## dissociation of adsorbed SiICH₃ into adsorbed CH₃ and SiI on the Si-terminated NbSi₂(101̄2) surface
rev-vdW-DF2 results
remark: the surface itself rearranges
C-Si distance in the transition state (breaking bond): 2.25 Å
magnitude of the transition state's imaginary frequency (rigid slab): 251 cm-1
net Bader charge on the adsorbate in the transition state: -0.50 e
zero-point correction to the forward barrier: -0.03 eV

## cyclo[C(CH₂CH₃)(SiH₃)CHCHCHCH](ad) → C2H5C5H4(ad) + SiH₃(ad) on CoSi₂(111) (Si-terminated)
rev-vdW-DF2 results
C-Si distance in the transition state (breaking bond): 2.26 Å
magnitude of the transition state's imaginary frequency (rigid slab): 242 cm-1
net Bader charge on the adsorbate in the transition state: 0.01 e
zero-point correction to the forward barrier: -0.04 eV

## the reaction SiHCH2CHCH2* → CH2CHCH2* + SiH* on Si-terminated MnP-type RhSi(011) (axes b < a < c)
rev-vdW-DF2 results
C-Si distance in the transition state (breaking bond): 2.56 Å
magnitude of the transition state's imaginary frequency (rigid slab): 84 cm-1
net Bader charge on the adsorbate in the transition state: 0.00 e
zero-point correction to the forward barrier: -0.03 eV

## *SiH₂CH₃ → *CH₃ + *SiH₂ on the Si-terminated (111) facet of C54-TiSi₂
rev-vdW-DF2 results
C-Si distance in the transition state (breaking bond): 2.26 Å
magnitude of the transition state's imaginary frequency (rigid slab): 194 cm-1
net Bader charge on the adsorbate in the transition state: -0.40 e
zero-point correction to the forward barrier: -0.04 eV

## SiCl₂CH₃* dissociation into CH₃* and SiCl₂* on Cu(111)
rev-vdW-DF2 results
C-Si distance in the transition state (breaking bond): 2.66 Å
magnitude of the transition state's imaginary frequency (rigid slab): 148 cm-1
net Bader charge on the adsorbate in the transition state: -0.13 e
zero-point correction to the forward barrier: -0.05 eV

## SiClCH₂CHCH₂* → CH₂CHCH₂* + SiCl* on Ni-terminated δ-Ni₂Si(100) (b < a < c)
rev-vdW-DF2 results
remark: the surface itself rearranges
C-Si distance in the transition state (breaking bond): 2.45 Å
magnitude of the transition state's imaginary frequency (rigid slab): 144 cm-1
net Bader charge on the adsorbate in the transition state: 0.01 e
zero-point correction to the forward barrier: -0.04 eV

## elementary step SiH₂CH₂CHCH₂* → CH₂CHCH₂* + SiH₂* on Si-terminated PtSi(011) (b < a < c setting)
rev-vdW-DF2 results
C-Si distance in the transition state (breaking bond): 2.32 Å
magnitude of the transition state's imaginary frequency (rigid slab): 104 cm-1
net Bader charge on the adsorbate in the transition state: 0.08 e
zero-point correction to the forward barrier: -0.03 eV

## decomposition of adsorbed SiICH₂CHCH₂ to adsorbed CH₂CHCH₂ and adsorbed SiI on Co/Si-terminated CoSi(100)
rev-vdW-DF2 results
C-Si distance in the transition state (breaking bond): 2.44 Å
magnitude of the transition state's imaginary frequency (rigid slab): 232 cm-1
net Bader charge on the adsorbate in the transition state: -0.29 e
zero-point correction to the forward barrier: -0.05 eV

## dissociation of adsorbed SiCl₃CH₃ into adsorbed CH₃ and SiCl₃ on the Si-terminated TaSi₂(101̄2) surface
rev-vdW-DF2 results
C-Si distance in the transition state (breaking bond): 2.34 Å
magnitude of the transition state's imaginary frequency (rigid slab): 451 cm-1
net Bader charge on the adsorbate in the transition state: -0.44 e
zero-point correction to the forward barrier: -0.06 eV

## decomposition of adsorbed SiClCH₂CHCH₂ to adsorbed CH₂CHCH₂ and adsorbed SiCl on Ni/Si-terminated NiSi(111)
rev-vdW-DF2 results
C-Si distance in the transition state (breaking bond): 2.44 Å
magnitude of the transition state's imaginary frequency (rigid slab): 190 cm-1
net Bader charge on the adsorbate in the transition state: -0.51 e
zero-point correction to the forward barrier: -0.04 eV

## loss of SiCl₂ from adsorbed cyclo[C(CH₂CH₃)(SiCl₂)CHCHCHCH] to give EtCp(ads) and SiCl₂(ads) on IrSi(011) terminated by silicon (cell setting b < a < c)
rev-vdW-DF2 results
C-Si distance in the transition state (breaking bond): 2.34 Å
magnitude of the transition state's imaginary frequency (rigid slab): 205 cm-1
net Bader charge on the adsorbate in the transition state: -0.58 e
zero-point correction to the forward barrier: -0.03 eV

## cyclo[C(CH₂CH₃)(SiCl₂)CHCHCHCH]* dissociation to (EtCp)* and SiCl₂* over Ru/Si-terminated RuSi(110) in the CsCl structure
rev-vdW-DF2 results
C-Si distance in the transition state (breaking bond): 2.92 Å
magnitude of the transition state's imaginary frequency (rigid slab): 127 cm-1
net Bader charge on the adsorbate in the transition state: -0.12 e
zero-point correction to the forward barrier: -0.05 eV

## the reaction SiF3CH3* → CH3* + SiF3* on Ir(111)
rev-vdW-DF2 results
remark: a much lower path may exist; DFT didn't follow the whole path
C-Si distance in the transition state (breaking bond): 2.00 Å
magnitude of the transition state's imaginary frequency (rigid slab): 106 cm-1
net Bader charge on the adsorbate in the transition state: -0.07 e
zero-point correction to the forward barrier: -0.04 eV

## elementary step SiH(CH₃)₃* → SiH(CH₃)₂* + CH₃* on Ru(0001) at an Si precoverage of 11.8 nm⁻², 1.02 nm² cell
rev-vdW-DF2 results
remark: the barrier may be too high, as the path starts above the reactants' lowest state; counts from the reactant's rearranged layer; the top may be too high, as its layer is in a higher form than the reactant's
C-Si distance in the transition state (breaking bond): 2.27 Å
magnitude of the transition state's imaginary frequency (rigid slab): 167 cm-1
net Bader charge on the adsorbate in the transition state: -0.03 e
zero-point correction to the forward barrier: -0.02 eV

## dissociation of adsorbed SiBrCH₃ into adsorbed CH₃ and SiBr on the Si-terminated (112) surface of tetragonal WSi₂
rev-vdW-DF2 results
remark: a much lower path may exist
C-Si distance in the transition state (breaking bond): 2.11 Å
magnitude of the transition state's imaginary frequency (rigid slab): 120 cm-1
net Bader charge on the adsorbate in the transition state: -0.30 e
zero-point correction to the forward barrier: -0.05 eV

## dissociation of adsorbed SiBr₃CH₃ into adsorbed SiBr₃ and CH₃ on the Si-terminated (112) surface of tetragonal MoSi₂
rev-vdW-DF2 results
C-Si distance in the transition state (breaking bond): 2.35 Å
magnitude of the transition state's imaginary frequency (rigid slab): 505 cm-1
net Bader charge on the adsorbate in the transition state: -0.37 e
zero-point correction to the forward barrier: -0.06 eV